Simulation summary

crystal & case & theory & result \\
\hline
TS3 (aqueous Si–Ge cleavage by HF₂⁻, Si(GeH₃)F₂-GeH₃ cluster model of SiGe) & 3 further explicit waters, etchant at 1 mol/L, associative path; at this point: Si-Ge breaks & B3LYP-D4/C-PCM & r(Si–Ge_leaving) 3.280 Å; modulus of the imaginary frequency ωi 62 1/cm \\
TS2 for Si–Ge bond cleavage in Si(GeH₃)(OH)₂-GeH₃ (SiGe cluster model) by aqueous OH⁻ & 3 further explicit waters, etchant at 1 mol/L, associative path; at this point: Si-Ge breaks & B3LYP-D4/C-PCM & r(Si–Ge_leaving) 2.901 Å; modulus of the imaginary frequency ωi 58 1/cm \\
the second intermediate in the aqueous cleavage of the Si-Ge bond of Si(GeH3)(OH)2-GeH3 (a cluster model of SiGe) by water (helped by H3PO4) & 3 further explicit waters, etchant at 1 mol/L, associative path; at this point: with the bond broken and a new group on the center & B3LYP-D4/C-PCM & r(Si–Ge_leaving) 4.231 Å \\
the second transition state in the aqueous cleavage of the Si-Ge bond of SiH2(OH)-Ge(SiH3)3 (a cluster model of SiGe) by OH⁻ & 3 further explicit waters, etchant at 1 mol/L, direct path with no adduct; at this point: H transfer & B3LYP-D4/C-PCM & r(Si–Ge_leaving) 3.983 Å; modulus of the imaginary frequency ωi 1186 1/cm \\